Task: estimate the transition-state theory on optB88-vdW//r²SCAN+rVV10 (no better than guessing on published processes) result for the initial uptake of tricarbonyl(trimethylenemethane)ruthenium after the inhibitor (dimethylamino)trimethylsilane (100 Pa; a layer with a one-molecule gap in each cell wherever it stays) on clean Mo(110) compared with amorphous SiO$_2$ with an OH density of 4.1 nm⁻² (precursor at 10 Pa) (remark: r2SCAN+rVV10 missed its lab check on sticking probabilities; first steps on ideal surfaces, not a film's selectivity; one patch of a glass that a learned potential made; the reference surface relaxed to a lower form; the slab has a lower form; this approach missed its lab check on selectivity; uptake on Mo(110) may be too high; uptake on SiO2 is rough).
Answer: log10 of the Mo(110)/SiO$_2$ uptake rate ratio at 150 °C 15.8